Simulation summary

At the ωB97X-D3(BJ) level, the product complex of the gas-phase ligand exchange NbF5 + AlH3 → NbHF4 + AlH2F (singlet) shows a F-Al Mayer bond order (additional bond between the two reactants) of 0.70 and a total Hirshfeld charge on the first reactant's atoms of -0.21 e.